Within PBEsol, a neutral Y-on-Cu antisite defect (9-fold site) in YCu₂Zn [Pnma] (32-atom cell, from the pure elements) is found to have a defect formation energy of 1.68 eV.
A sheet of HfSn2S2Se4 was studied in HSE06, where its calculated largest spacing between adjacent energy levels near the Fermi level equals 1.153 eV and its calculated HOMO-LUMO gap equals 1.153 eV.
Within PBEsol, an As dopant on a Se site (8-fold site) in ZrSe₂ [P4/nmm] (1 in 16) (remark: doubtful: it relaxed to a cell whose proportions differ from the given one's by over 8%) is found to have a ΔE_sub of 0.61 eV.
Within HSE06, Sb substituting for Te in MgZn3Se3Te [P3m1] (1 in 4) is found to have a calculated HOMO-LUMO gap of 0.000 eV.
Within PBEsol, Mg₃Y₃Cu₂Ga [P6̄2m] is found to have a C44 of 49.45 GPa, a Voigt-Reuss-Hill Poisson ratio ν_VRH of 0.314, a longitudinal sound velocity v_l (polycrystalline) of 4.622 km s⁻¹, a transverse acoustic velocity v_T in polycrystalline form of 2.407 km s⁻¹ and a θ_D^el of 289.6 K.
Within PBEsol, a Ni dopant on a vanadium site in L10 VIr (1 in 16) is found to have a density of states within about 0.4 eV of the Fermi energy of 1.029 states/eV per atom, a near-E_F spin polarization of -0.18 % and a largest atomic spin magnetic moment of 0.661 Bohr magnetons.
MgLaSi₂ [I4₁/amd] was studied in r2SCAN, where its lattice parameter a equals 4.332 Å, its unit-cell edge length c equals 36.94 Å, its volumetric mass density equals 4.204 g/cc, its mean distance to the closest neighbouring atom equals 2.651 Å and its shortest interatomic contact equals 2.324 Å.
The (100) face of V₃Cu [Cmmm] (9.2 Å film) was studied in HISS, where its calculated E_gap equals 0.00 eV.